DFT results

With BEEF-vdW, we obtain for a (10-10)-oriented surface of Pd2Sn intermetallic [No. 189] (19.2 Å thick layer) (remark: doubtful: it includes the strain energy of another functional's geometry) a surface energy σ of 1.16 J m-2.

Calculations on a (001)-oriented surface of yttrium lead telluride Y2PbTe4 [No. 12] (13.6 Å thick layer) with DFT (PBEsol) yield a calculated minimum direct energy gap of 0.639 eV.

With HSE12s+SOC, we obtain for a (11-20)-oriented surface of ordered Ta0.5Nb0.5C [No. 160] (6.2 Å thick layer) an electron work function of 3.88 eV.

With r2SCAN meta-GGA, we obtain for a C-for-Zn substitution in hexagonal ZnS (1 out of 24) a length of lattice vector a of 3.753 angstrom, a length of lattice vector c of 6.334 angstrom, an average distance from the impurity site to the 4 nearest atoms of 2.108 angstrom and a volume change per atom of -1.370 %.

Calculations on the (110) surface of TaCoNiAl [F-43m] (8.3 Å film) with HSE06 hybrid DFT yield a D(E) averaged from about 0.2 eV below to about 0.2 eV above EF of 0.527 states/eV per atom.

Calculations on the (100) surface of Co4PtNi8 [C2/m] (7.8 Å film) with r2SCAN meta-GGA yield an average distance from each atom to its closest neighbor of 2.408 angstrom, a geometric slab thickness excluding atomic radii of 7.249 angstrom and a shortest interatomic contact of 2.340 angstrom.

Calculations on AgCo4MnTe7Se [No. 160] with MACE-MPA-0 (machine-learned potential) yield a bulk modulus of 61 GPa.

Calculations on MgCd2 intermetallic [No. 69] with BLYP yield a D(E) averaged from about 0.4 eV below to about 0.4 eV above EF of 0.368 states/eV per atom.

With r2SCAN meta-GGA, we obtain for ordered Ta0.5Nb1.5Ga [No. 38] a ΔHf of -0.22 eV/atom.

With PET-OMat-S (machine-learned potential), we obtain for Cd substituting for Tl in Na2TlInS4 [P2/m] (1 in 4) a substitution energy E_sub of -0.31 eV.

Calculations on a Bi-for-Zn substitution in defect chalcopyrite ZnGa2Se4 (1 out of 5) with MACE-MPA-0 (machine-learned potential) yield a substitution energy E_sub of 1.50 eV.

With r²SCAN+D3(BJ), we obtain for an Al-for-Cd substitution in Ca2CdAsSb [No. 36] (1 out of 6) (remark: doubtful) a substitution energy E_sub of 0.63 eV.

Calculations on Sc substituting for Hf in HfSn3S7Te [P3m1] (1 in 4) with GAM yield a D(E) averaged from about 0.4 eV below to about 0.4 eV above EF of 0.195 states/eV per atom.

With DFT (PBEsol), we obtain for a (101)-oriented surface of La3Cu4P4O2 [No. 139] (3.9 Å thick layer) a calculated band gap of 0.00 eV.

With HSEsol+SOC, we obtain for a (010)-oriented surface of LaBiO2Se [No. 11] (4.1 Å thick layer) an IP of 5.21 eV.

Calculations on a Hg-for-Ga substitution in L12 Fe3Ga [No. 221] (25% Hg-doped) with DFT (PBEsol) yield a D(E) averaged from about 0.4 eV below to about 0.4 eV above EF of 0.746 states/eV per atom, a spin polarization ratio near the Fermi energy of -22.74 %, a total spin moment ms of the cell of 28.04 μB and a maximum spin magnetic moment on a single atom of 2.397 μB.